When a (0 1 0)-oriented surface of monoclinic Ga2S2Te (Cc) (film 13.9 angstroms in thickness) is calculated with HSE06 hybrid DFT, the theoretical smallest direct gap is 1.800 eV. When a S dopant on an O site (next to 2 Ge and 1 Ti) in orthorhombic HfTiGe2O8 (Pmmm) (on 1 of 32 sublattice sites) is calculated with r2SCAN+D3(BJ), the theoretical widest gap near the Fermi level is 1.730 eV and the theoretical gap between filled and empty levels is 1.730 eV. When a (0 1 0)-oriented surface of monoclinic SrSbS2I (P21/m) (film 13.1 angstroms in thickness) is calculated with HSE06 hybrid DFT, the theoretical band gap is 2.58 eV. We ran DFT-LDA on a (11-20)-oriented surface of trigonal CaCu2As2 (P-3m1) (film 4.0 angstroms in thickness) (remark: doubtful: it includes the strain energy of another functional's geometry) and found that its surface energy is 0.81 J/m2.